Relaxed structures from a DFT study of interstitial H near the interface of Al2O3 on 4H-SiC(0001)

They can include metastable forms and reference structures, such as a clean host or a free molecule. Learned potentials proposed many of the starting structures, and made any amorphous part.

A periodic cell (Al50C75H5O81Si75, charge -1), relaxed in HSE06:
286
Lattice="11.0974 0 0 -0.4268 11.0892 0 0.2194 0.2714 24.2736" pbc="T T T"
C 8.171 0.786 0.129
C 4.329 4.402 0.135
C 10.317 3.065 0.226
C 7.32 3.733 0.225
C 6.466 6.646 0.239
C 3.429 7.537 0.247
C 0.435 8.2 0.209
C 5.584 9.619 0.193
C 0.056 0.092 0.297
C 5.176 1.5 0.33
C 1.248 5.221 0.309
C 8.675 8.907 0.257
C 2.582 10.485 0.283
C 2.222 2.369 0.4
C 9.447 5.972 0.434
Si 6.481 0.251 0.816
Si 8.606 2.509 0.8
Si 5.61 3.256 0.843
Si 4.679 6.16 0.802
Si 6.887 8.383 0.798
Si 0.473 1.846 0.892
Si 7.718 5.446 0.909
Si 1.721 6.979 0.858
Si 3.915 9.209 0.909
Si 0.87 9.89 0.886
Si 9 10.674 0.86
Si 3.481 1.085 0.992
Si 2.666 4.159 1.026
Si 10.698 4.731 1.049
Si 9.915 7.692 0.99
H 3.058 5.697 1.497
C 6.47 0.286 2.735
C 8.601 2.51 2.733
C 4.791 6.226 2.749
C 6.91 8.435 2.721
C 3.475 1.042 2.837
C 0.485 1.792 2.788
C 5.604 3.26 2.758
C 7.742 5.459 2.797
C 1.724 6.985 2.785
C 9.876 7.7 2.847
C 3.891 9.19 2.785
C 0.912 9.922 2.78
C 9.022 10.659 2.76
C 2.61 3.967 2.886
C 10.727 4.731 2.884
Si 3.05 5.741 3.34
Si 1.755 0.552 3.418
Si 9.87 1.292 3.395
Si 6.891 2.021 3.367
Si 3.911 2.773 3.443
Si 9.005 4.226 3.429
Si 6.031 4.988 3.4
Si 8.159 7.195 3.406
Si 5.197 7.937 3.369
Si 2.18 8.684 3.414
Si 10.3 9.433 3.417
Si 7.319 10.153 3.379
Si 4.343 10.896 3.414
Si 0.917 3.494 3.467
Si 0.061 6.475 3.461
C 1.762 0.549 5.311
C 9.872 1.292 5.299
C 6.887 2.021 5.28
C 3.911 2.767 5.33
C 0.909 3.501 5.346
C 9.011 4.237 5.32
C 6.027 4.984 5.3
C 3.046 5.737 5.289
C 0.057 6.464 5.34
C 8.16 7.203 5.303
C 5.181 7.947 5.281
C 2.192 8.683 5.31
C 10.302 9.432 5.308
C 7.314 10.154 5.283
C 4.33 10.899 5.305
Si 6.463 0.297 5.912
Si 3.474 1.042 5.926
Si 0.483 1.777 5.938
Si 8.584 2.515 5.924
Si 5.618 3.262 5.923
Si 2.626 4.014 5.924
Si 10.723 4.735 5.945
Si 7.732 5.478 5.923
Si 4.745 6.221 5.911
Si 1.774 6.952 5.932
Si 9.87 7.702 5.925
Si 6.881 8.434 5.918
Si 3.902 9.173 5.923
Si 0.914 9.911 5.93
Si 9.016 10.657 5.917
C 6.452 0.294 7.801
C 3.471 1.042 7.812
C 0.487 1.773 7.824
C 8.579 2.517 7.817
C 5.62 3.267 7.813
C 2.623 4.002 7.82
C 10.723 4.735 7.83
C 7.743 5.486 7.808
C 4.754 6.223 7.812
C 1.766 6.949 7.826
C 9.87 7.706 7.806
C 6.878 8.436 7.809
C 3.895 9.175 7.821
C 0.915 9.903 7.818
C 9.013 10.658 7.806
Si 8.146 0.788 8.437
Si 5.184 1.539 8.423
Si 2.2 2.277 8.443
Si 10.29 3.001 8.435
Si 4.334 4.496 8.434
Si 9.446 5.987 8.442
Si 6.464 6.708 8.45
Si 0.482 8.175 8.446
Si 8.583 8.931 8.436
Si 10.73 11.13 8.433
Si 7.321 3.777 8.454
Si 1.338 5.224 8.455
Si 3.471 7.448 8.45
Si 5.602 9.661 8.457
Si 2.617 10.412 8.451
C 8.121 0.782 10.335
C 5.182 1.552 10.296
C 10.275 2.986 10.316
C 4.335 4.489 10.332
C 9.463 6.004 10.315
C 6.471 6.703 10.337
C 0.488 8.163 10.343
C 8.577 8.938 10.315
C 10.732 11.116 10.318
C 2.204 2.282 10.356
C 7.33 3.8 10.371
C 1.334 5.206 10.365
C 3.461 7.444 10.351
C 5.59 9.655 10.366
C 2.614 10.426 10.359
Si 0.48 1.762 10.896
Si 8.559 2.503 10.894
Si 5.629 3.268 10.914
Si 2.632 4.006 10.942
Si 10.693 4.726 10.937
Si 4.769 6.221 10.938
Si 0.911 9.881 10.949
Si 9.002 10.657 10.902
Si 6.406 0.294 10.977
Si 3.494 1.069 10.956
Si 7.793 5.545 11.03
Si 1.758 6.921 10.963
Si 9.862 7.725 10.957
Si 6.879 8.421 10.992
Si 3.881 9.167 10.955
H 0.505 1.715 12.371
H 4.739 6.193 12.43
O 10.577 4.663 12.52
O 9.075 10.737 12.537
O 6.176 0.346 12.608
O 3.64 1.166 12.635
O 8.437 2.44 12.558
O 5.622 3.198 12.589
O 2.79 4.024 12.626
O 1.838 6.877 12.629
O 9.75 7.903 12.611
O 6.915 8.284 12.591
O 3.755 9.262 12.608
O 0.887 9.681 12.594
O 8.007 5.712 12.661
Al 4.037 2.921 13.546
Al 8.118 7.428 13.549
Al 4.242 10.835 13.47
Al 9.56 1.048 13.742
Al 6.91 2.366 13.748
Al 9.362 4.103 13.655
Al 2.008 8.495 13.67
Al 10.16 9.442 13.683
Al 2.552 5.425 13.929
O 10.326 2.617 14.127
O 10.468 11.121 14.408
O 7.956 1.031 14.601
O 5.144 1.968 14.634
O 7.744 3.777 14.581
O 8.698 8.906 14.612
O 2.714 10.142 14.595
O 3.936 4.402 14.726
O 2.868 7.087 14.725
O 0.475 8.795 14.778
O 2.012 1.662 14.888
Al 1.076 11.037 14.883
O 1.266 4.545 14.955
O 9.773 5.217 15.049
Al 0.7 2.794 15.055
O 5.138 10.486 15.14
O 7.636 6.819 15.233
Al 7.963 5.139 15.719
Al 6.678 11.193 15.781
Al 0.142 5.484 15.98
Al 3.809 9.625 16.067
Al 4.737 1.381 16.239
Al 8.146 8.388 16.218
Al 4.438 4.394 16.416
Al 2.828 7.169 16.483
O 10.944 2.395 16.628
O 0.962 6.897 16.611
Al 0.363 8.627 16.609
O 0.569 10.685 16.631
O 6.223 4.374 16.761
O 4.515 8.013 16.825
O 2.298 8.891 16.846
O 6.395 1.392 16.891
O 7.358 10.017 16.889
O 3.458 11.131 17.019
O 4.042 2.776 17.13
O 9.696 8.465 17.151
O 8.89 5.077 17.312
O 3.243 5.538 17.259
Al 0.221 0.963 17.584
O 0.347 4.704 17.635
Al 6.837 2.951 17.713
Al 10.033 3.572 17.75
O 7.274 7.451 17.704
Al 1.909 10.449 17.859
O 8.522 2.644 18.101
Al 5.613 7.784 18.211
O 1.84 1.105 18.383
Al 1.878 5.167 18.419
Al 8.626 6.487 18.358
O 9.64 11.219 18.535
Al 3.277 2.113 18.577
O 0.574 9.066 18.624
Al 7.121 10.309 18.681
O 5.535 9.489 18.878
Al 9.889 9.08 18.989
O 10.644 2.584 19.205
O 2.374 3.554 19.2
O 2.691 10.006 19.347
Al 9.135 1.452 19.4
O 6.146 3.47 19.371
O 9.806 7.243 19.414
O 7.374 0.806 19.533
O 4.602 1.193 19.47
O 5.34 6.466 19.52
O 8.176 9.295 19.614
O 1.689 6.433 19.677
Al 4.305 10.473 19.677
O 8.118 5.521 19.756
Al 1.771 8.427 19.846
Al 6.462 5.131 19.959
Al 1.007 2.83 20.109
Al 5.879 2.072 20.482
O 3.37 8.14 20.604
Al 9.417 6.299 20.926
O 10.19 9.717 20.945
O 1.502 1.373 21.055
Al 4.408 6.904 21.087
O 9.601 1.169 21.204
O 0.641 4.174 21.163
Al 1.474 5.803 21.422
Al 8.506 9.189 21.42
O 4.51 10.336 21.435
Al 11.136 0.269 21.509
O 1.358 9.107 21.524
O 4.391 2.555 21.605
O 3.397 5.482 21.622
O 11.012 6.87 21.707
O 8.273 7.402 21.717
O 7.184 2.339 21.794
O 6.447 5.153 21.782
O 5.738 7.876 21.841
O 9.23 4.695 22.008
Al 3.017 9.364 22.04
O 7.252 10.358 21.971
Al 2.951 1.464 22.165
Al 8.241 0.941 22.391
Al 7.642 3.961 22.535
Al -0.007 8.525 22.548
Al 5.732 9.584 22.505
Al 3.932 4.069 22.639
Al 6.879 6.788 22.591
Al 10.814 4.191 22.731
O 2.753 10.979 23.05
O 3.583 8.115 23.115
O 9.358 9.151 23.126
O 0.381 0.36 23.154
O 2.594 2.846 23.202
O 1.149 5.266 23.186
H 5.365 1.769 23.51
H 9.722 6.287 23.62

A periodic cell (Al100C150H9O162Si150, charge +1), relaxed in HSE06:
571
Lattice="10.6706 11.0892 0 -11.5242 11.0892 0 0.2194 0.2714 24.2736" pbc="T T T"
C -3.357 11.871 0.126
C 7.739 11.873 0.125
C -7.255 15.483 0.122
C -0.781 3.07 0.226
C -3.794 3.735 0.217
C -4.623 6.644 0.23
C 3.409 7.503 0.214
C 0.43 8.194 0.212
C -5.522 9.614 0.187
C 5.574 9.612 0.174
C -1.207 14.159 0.222
C -4.217 14.817 0.204
C 3.845 15.516 0.183
C -5.032 17.724 0.176
C -0.004 19.286 0.209
C 0.046 0.078 0.291
Si 4.75 6.139 0.312
C -7.678 7.505 0.282
C -2.429 8.898 0.257
C -8.521 10.466 0.277
C 2.581 10.46 0.267
C -0.379 11.165 0.289
C -6.36 12.591 0.318
C 4.737 12.594 0.32
C -2.863 19.986 0.257
C 2.21 2.327 0.374
C 1.278 5.222 0.364
C -1.647 5.966 0.431
C 1.779 13.412 0.371
C 0.854 16.313 0.367
C -2.076 17.056 0.428
Si -2.502 2.51 0.796
Si -6.369 6.18 0.774
Si -4.214 8.388 0.798
Si 6.877 8.401 0.793
Si -5.047 11.336 0.81
Si 6.049 11.347 0.808
Si -2.921 13.59 0.793
Si -5.908 14.331 0.838
Si 0.448 1.827 0.889
Si -3.378 5.437 0.909
Si 1.684 6.994 0.869
Si -7.187 9.197 0.91
Si 3.918 9.197 0.899
Si -10.234 9.886 0.889
Si 0.865 9.886 0.887
Si -2.105 10.666 0.86
Si 8.989 10.67 0.86
Si 0.024 12.916 0.884
Si 5.171 14.349 0.85
Si -3.793 16.506 0.897
Si 1.266 18.093 0.87
Si 2.612 4.049 1.003
Si -1.195 7.687 0.994
Si -8.043 12.145 0.99
Si 3.054 12.148 0.985
Si 2.199 15.132 1.004
Si -1.621 18.778 0.993
Si -0.407 4.726 1.058
Si -0.825 15.817 1.055
H 4.353 6.522 1.939
C -2.506 2.512 2.727
C -6.371 6.217 2.71
C -4.2 8.43 2.717
C 6.889 8.424 2.717
C -5.065 11.378 2.727
C 6.032 11.374 2.727
C -2.934 13.603 2.723
C -5.937 14.356 2.741
C 0.483 1.794 2.781
C -3.374 5.462 2.793
C 1.748 6.955 2.782
C -1.225 7.698 2.847
C -7.216 9.197 2.782
C 3.883 9.19 2.78
C -10.192 9.916 2.779
C 0.909 9.914 2.779
C -2.083 10.659 2.757
C 9.014 10.658 2.757
C -8.06 12.14 2.832
C 3.035 12.138 2.828
C 0.055 12.883 2.778
C 5.167 14.349 2.754
C 2.181 15.106 2.849
C -3.807 16.555 2.78
C 1.313 18.048 2.776
C -1.654 18.786 2.845
C 2.614 4.024 2.851
C -0.387 4.732 2.888
C 4.706 6.246 2.946
C -0.816 15.822 2.885
Si -1.237 1.295 3.397
Si -2.112 4.226 3.436
Si -5.089 4.988 3.392
Si -2.947 7.196 3.411
Si -5.92 7.939 3.362
Si 5.191 8 3.448
Si -8.919 8.682 3.414
Si 2.177 8.684 3.424
Si -0.806 9.433 3.422
Si -3.789 10.153 3.38
Si 7.312 10.158 3.381
Si -6.762 10.9 3.418
Si 4.333 10.908 3.416
Si -9.777 11.636 3.423
Si 1.32 11.639 3.421
Si -1.663 12.383 3.395
Si -4.639 13.105 3.365
Si 6.457 13.11 3.368
Si -7.623 13.867 3.442
Si 3.477 13.871 3.437
Si -2.534 15.314 3.432
Si -5.494 16.056 3.408
Si 2.611 16.841 3.418
Si -3.371 18.287 3.413
Si -1.232 20.522 3.422
Si 0.897 3.499 3.466
Si 2.981 5.737 3.511
Si 0.045 6.471 3.467
Si 0.475 14.591 3.462
Si -0.374 17.559 3.463
C -1.233 1.295 5.295
C 0.906 3.502 5.339
C -2.097 4.239 5.32
C 0.05 6.468 5.341
C -2.946 7.205 5.301
C -5.927 7.943 5.27
C 5.174 7.963 5.323
C 2.184 8.68 5.315
C -0.804 9.434 5.307
C -3.794 10.158 5.278
C 7.305 10.156 5.28
C -6.777 10.902 5.301
C 4.318 10.902 5.302
C -9.771 11.638 5.308
C 1.325 11.639 5.308
C -1.662 12.386 5.293
C -4.652 13.117 5.271
C 6.449 13.113 5.274
C -7.63 13.864 5.322
C 3.468 13.862 5.317
C 0.478 14.593 5.335
C -2.528 15.331 5.315
C -5.514 16.083 5.295
C 5.587 16.08 5.287
C 2.611 16.826 5.308
C -0.376 17.556 5.336
C -3.376 18.295 5.303
C 1.755 19.77 5.305
C -1.231 20.522 5.306
C 3.018 5.732 5.366
Si 0.473 1.775 5.941
Si -0.386 4.737 5.95
Si -3.376 5.482 5.926
Si 4.742 6.23 5.949
Si -1.241 7.708 5.932
Si -4.226 8.437 5.919
Si 6.882 8.445 5.943
Si -7.204 9.173 5.923
Si 3.887 9.187 5.948
Si 0.901 9.915 5.938
Si -2.092 10.661 5.92
Si 9.008 10.66 5.921
Si -5.071 11.389 5.914
Si 6.027 11.39 5.916
Si -8.061 12.13 5.93
Si 3.035 12.136 5.928
Si 0.046 12.868 5.939
Si -2.952 13.607 5.927
Si 8.147 13.606 5.929
Si -5.919 14.353 5.928
Si 5.18 14.355 5.92
Si 2.187 15.098 5.939
Si -0.811 15.827 5.945
Si -3.8 16.573 5.932
Si 4.318 17.315 5.925
Si 1.332 18.049 5.946
Si -1.662 18.795 5.931
Si 0.478 21.001 5.934
Si 2.607 3.996 5.966
Si 1.745 6.966 5.974
C 0.479 1.776 7.821
C 2.612 3.999 7.84
C -0.382 4.737 7.829
C -3.364 5.489 7.804
C 4.746 6.227 7.828
C 1.753 6.955 7.847
C -1.236 7.71 7.807
C -4.229 8.439 7.804
C 6.874 8.44 7.82
C -7.21 9.176 7.815
C 3.884 9.181 7.833
C 0.906 9.907 7.819
C -2.094 10.662 7.803
C 9.005 10.661 7.804
C -5.08 11.388 7.797
C 6.018 11.386 7.799
C -8.062 12.134 7.81
C 3.035 12.135 7.809
C 0.052 12.867 7.819
C -2.956 13.61 7.813
C 8.143 13.608 7.815
C -5.915 14.36 7.81
C 5.184 14.359 7.805
C 2.188 15.093 7.821
C -0.81 15.826 7.824
C -3.792 16.578 7.808
C 4.32 17.315 7.811
C 1.331 18.04 7.827
C -1.662 18.798 7.805
C 0.481 20.994 7.815
Si -0.817 3.003 8.438
Si -1.662 5.99 8.446
Si -2.525 8.935 8.439
Si 8.579 8.936 8.445
Si -0.378 11.135 8.436
Si -3.387 11.881 8.439
Si 7.712 11.881 8.441
Si -6.349 12.63 8.426
Si 4.748 12.632 8.424
Si 1.764 13.368 8.447
Si -1.244 14.093 8.435
Si 3.9 15.588 8.438
Si -2.086 17.078 8.445
Si -0.802 22.222 8.435
Si 1.325 5.225 8.472
Si -4.64 6.712 8.453
Si 3.461 7.455 8.468
Si 0.467 8.184 8.462
Si -5.504 9.664 8.457
Si 5.595 9.667 8.468
Si -8.488 10.414 8.453
Si 2.605 10.42 8.461
Si -9.335 13.362 8.457
Si -4.212 14.869 8.459
Si 6.885 14.869 8.455
Si -7.199 15.585 8.45
Si 0.901 16.315 8.459
Si -5.065 17.802 8.464
Si 3.037 18.541 8.453
Si 0.047 19.268 8.45
C -0.828 2.989 10.314
C -1.643 6.007 10.315
C -4.634 6.708 10.335
C -2.529 8.943 10.314
C 8.572 8.942 10.318
C -0.372 11.121 10.316
C -3.41 11.875 10.333
C 7.689 11.875 10.335
C -6.349 12.645 10.295
C 4.749 12.645 10.294
C -1.256 14.078 10.311
C -7.196 15.581 10.34
C 3.902 15.581 10.33
C -2.069 17.095 10.313
C -5.06 17.797 10.344
C 3.027 18.536 10.348
C 0.055 19.255 10.341
C -0.798 22.208 10.315
C 1.325 5.208 10.373
C 3.453 7.448 10.36
C 0.479 8.17 10.351
C -5.515 9.658 10.36
C 5.584 9.659 10.368
C -8.49 10.428 10.355
C 2.606 10.431 10.362
C -9.328 13.371 10.363
C 1.77 13.374 10.355
C -4.202 14.892 10.371
C 6.897 14.893 10.368
C 0.9 16.297 10.363
Si 0.471 1.764 10.9
Si -0.415 4.729 10.942
Si 4.763 6.224 10.949
Si -2.102 10.66 10.904
Si 8.998 10.66 10.905
Si 0.045 12.856 10.897
Si -2.971 13.596 10.896
Si 8.127 13.597 10.896
Si -5.901 14.358 10.921
Si 5.197 14.361 10.915
Si 2.2 15.097 10.943
Si -0.838 15.817 10.937
Si 4.335 17.313 10.939
Si 0.479 20.973 10.948
Si 2.625 4.006 10.951
Si -3.315 5.55 11.032
Si 1.748 6.925 10.972
Si -1.245 7.729 10.961
Si -4.227 8.426 10.993
Si 6.874 8.427 10.998
Si -7.223 9.168 10.953
Si 3.875 9.172 10.961
Si 0.903 9.888 10.956
Si -5.124 11.385 10.976
Si 5.975 11.389 10.979
Si -8.035 12.158 10.96
Si 3.062 12.163 10.959
Si -3.738 16.638 11.035
Si 1.325 18.012 10.963
Si -1.667 18.816 10.957
H 0.49 1.716 12.374
H 4.735 6.196 12.439
H 0.07 12.81 12.372
H 4.305 17.286 12.429
O -0.532 4.661 12.523
O -2.023 10.74 12.537
O 9.079 10.741 12.537
O -0.951 15.748 12.518
O 2.785 4.023 12.63
O 1.833 6.88 12.633
O -1.355 7.906 12.613
O -4.191 8.294 12.59
O 6.912 8.293 12.595
O -7.348 9.26 12.605
O 3.752 9.267 12.611
O 0.887 9.691 12.6
O -5.352 11.433 12.604
O 5.749 11.443 12.608
O -7.887 12.252 12.636
O 3.21 12.258 12.635
O -3.087 13.535 12.558
O 8.012 13.536 12.558
O -5.906 14.286 12.591
O 5.194 14.289 12.586
O 2.362 15.113 12.623
O 1.409 17.965 12.625
O -1.775 18.992 12.608
O 0.459 20.772 12.591
O -3.107 5.724 12.658
O -3.525 16.809 12.661
Al -2.991 7.432 13.549
Al -6.854 10.831 13.468
Al 4.244 10.841 13.473
Al 3.613 14.011 13.546
Al -3.406 18.523 13.546
Al -7.493 14.005 13.553
Al -1.733 4.09 13.665
Al 2.012 8.493 13.672
Al -0.941 9.44 13.686
Al -1.962 12.133 13.747
Al 9.142 12.132 13.747
Al 6.485 13.453 13.745
Al -2.156 15.182 13.659
Al 1.585 19.577 13.665
Al -1.352 20.528 13.679
Al -4.615 13.458 13.751
Al 2.554 5.423 13.932
Al 2.13 16.51 13.926
O -0.765 2.611 14.136
O -1.193 13.701 14.133
O -0.633 11.116 14.416
O 10.482 11.118 14.406
O -3.353 3.774 14.582
O -2.405 8.909 14.613
O -8.38 10.142 14.593
O 2.718 10.138 14.601
O -3.568 12.121 14.598
O 7.535 12.12 14.597
O -6.376 13.056 14.635
O 4.72 13.054 14.632
O -3.777 14.865 14.584
O -2.82 20.002 14.606
O 3.936 4.4 14.727
O 2.874 7.087 14.724
O 3.513 15.488 14.722
O 2.45 18.173 14.719
O 0.478 8.789 14.776
O 0.053 19.861 14.766
Al -10.005 11.047 14.871
Al 1.078 11.029 14.871
O 1.587 12.741 14.893
O -9.499 12.76 14.888
O 1.269 4.548 14.958
O 0.846 15.629 14.953
O -1.746 16.305 15.048
Al 0.708 2.798 15.059
O -1.325 5.211 15.056
O -5.957 10.484 15.139
O 5.139 10.492 15.143
Al 0.281 13.878 15.057
O -3.46 6.82 15.237
O -3.879 17.915 15.234
Al -3.135 5.138 15.718
Al -3.552 16.233 15.709
Al -4.413 11.185 15.774
Al 6.686 11.191 15.775
Al 0.145 5.486 15.977
Al -0.275 16.57 15.971
Al -7.283 9.622 16.062
Al 3.815 9.622 16.064
Al -2.947 8.383 16.216
Al -6.782 12.462 16.236
Al 4.317 12.46 16.234
Al -3.364 19.479 16.207
Al -7.083 15.479 16.413
Al 4.017 15.479 16.409
Al 2.837 7.165 16.48
Al 2.415 18.252 16.476
O -0.137 2.394 16.64
O 0.971 6.894 16.616
Al 0.373 8.623 16.601
O -10.513 10.675 16.619
O 0.579 10.668 16.626
O -0.57 13.481 16.638
O 0.55 17.977 16.615
Al -0.045 19.706 16.587
O -6.571 8.014 16.821
O 4.53 8.013 16.813
O -8.791 8.882 16.843
O -5.299 15.468 16.759
O 5.802 15.466 16.756
O 2.31 8.883 16.859
O -3.733 10.017 16.894
O 7.37 10.019 16.887
O -5.124 12.471 16.891
O 5.974 12.473 16.892
O -7.634 11.125 17.025
O 3.472 11.123 17.036
O -7.474 13.859 17.13
O 3.624 13.86 17.124
O -1.811 19.554 17.141
O -1.393 8.459 17.153
O -2.211 5.068 17.319
O 3.253 5.537 17.264
O -2.638 16.154 17.31
O 2.828 16.624 17.258
Al 0.236 0.943 17.558
O 0.348 4.706 17.636
Al -0.196 12.031 17.557
O -0.079 15.794 17.632
O -3.806 7.451 17.713
Al -4.672 14.038 17.677
Al 6.423 14.039 17.689
Al -1.486 14.659 17.749
O -4.223 18.545 17.706
Al -1.06 3.572 17.751
Al -9.181 10.438 17.857
Al 1.917 10.446 17.859
O -2.995 13.715 18.086
O 8.103 13.717 18.085
Al -5.469 7.783 18.197
Al 5.638 7.79 18.179
Al -2.874 17.571 18.343
Al 1.882 5.162 18.408
Al -2.457 6.48 18.358
O -9.684 12.184 18.387
O 1.411 12.191 18.38
Al 1.454 16.259 18.405
O -1.442 11.231 18.544
O 9.659 11.23 18.54
O 0.577 9.063 18.625
Al -8.243 13.191 18.568
Al 2.849 13.202 18.564
O 0.157 20.158 18.625
Al -3.971 10.313 18.678
Al 7.133 10.319 18.671
O -5.547 9.48 18.89
O 5.554 9.484 18.88
Al -1.202 9.067 18.972
Al -1.621 20.16 18.954
O -0.472 2.626 19.242
O 2.38 3.549 19.201
O -0.9 13.718 19.243
O 1.95 14.644 19.197
O -8.398 9.986 19.347
O -1.282 7.241 19.424
O 2.69 10.009 19.361
Al -2.372 12.554 19.398
Al 8.723 12.553 19.395
O -5.353 14.541 19.353
O 5.739 14.552 19.359
O -1.693 18.331 19.401
O -5.735 6.46 19.512
O 5.378 6.455 19.495
O 6.947 11.901 19.549
O -6.919 12.266 19.473
O 4.173 12.285 19.477
O -2.903 9.312 19.616
O 8.205 9.317 19.607
Al 4.311 10.478 19.649
O -4.157 11.903 19.555
O 1.697 6.425 19.683
Al -6.79 10.458 19.674
O 1.272 17.52 19.68
O -2.964 5.515 19.767
Al 1.778 8.415 19.824
O -3.376 16.605 19.755
Al 1.356 19.505 19.837
Al -4.621 5.118 19.943
Al -5.031 16.196 19.919
Al 1.013 2.831 20.109
Al 0.585 13.926 20.109
Al -5.583 13.113 20.428
Al 5.489 13.145 20.452
O -7.718 8.12 20.615
O 3.385 8.127 20.579
Al -1.675 6.29 20.924
Al -2.07 17.382 20.9
Al 4.425 6.878 21.005
O -0.891 9.696 20.976
O -1.306 20.79 20.98
Al -6.666 6.884 21.054
O -10.014 12.452 21.051
O 1.084 12.46 21.053
O 0.688 4.17 21.2
O -1.913 12.245 21.206
O 9.185 12.243 21.204
O 0.259 15.267 21.195
Al 1.49 5.812 21.421
Al -2.584 9.186 21.414
Al 8.529 9.208 21.401
O -6.591 10.32 21.441
O 4.515 10.321 21.42
Al 1.086 16.898 21.424
O 1.365 9.074 21.508
Al -0.376 11.354 21.499
Al 10.723 11.357 21.502
O 0.947 20.169 21.525
O 3.431 5.469 21.602
O -7.118 13.62 21.597
O 3.991 13.644 21.613
O 2.998 16.558 21.609
O -0.08 6.836 21.738
O -2.819 7.398 21.718
O -0.497 17.931 21.729
O -3.222 18.507 21.672
O -4.652 5.146 21.783
O -4.322 13.422 21.79
O 6.773 13.428 21.793
O -5.052 16.233 21.763
O 5.704 7.847 21.877
O -5.372 7.87 21.858
O -1.851 4.691 22.018
Al -8.068 9.316 22.045
Al 3.02 9.355 21.998
O -3.836 10.353 21.975
O 7.263 10.355 21.967
O -2.272 15.791 22.015
Al -8.547 12.505 22.13
Al 2.553 12.538 22.132
Al -3.27 12.022 22.382
Al 7.825 12.033 22.379
Al -3.444 3.957 22.522
Al -0.014 8.529 22.522
Al -5.353 9.587 22.494
Al 5.747 9.595 22.476
Al -3.853 15.034 22.506
Al -4.592 17.868 22.5
Al -0.438 19.619 22.524
Al -4.214 6.782 22.575
Al -7.621 15.107 22.57
Al 3.515 15.154 22.624
Al -0.261 4.209 22.737
Al -0.678 15.304 22.736
O 2.764 10.963 23.04
O -7.562 8.055 23.146
O 3.469 8.082 23.104
O -1.742 9.137 23.136
O -8.341 10.949 23.051
O -2.182 20.223 23.136
O 2.602 2.793 23.191
O 1.233 5.254 23.227
O -11.141 11.43 23.154
O -0.038 11.419 23.151
O 2.18 13.905 23.193
O 0.798 16.353 23.228
H -6.164 12.856 23.499
H 4.931 12.865 23.5
H -1.377 6.286 23.617
H -1.797 17.375 23.614
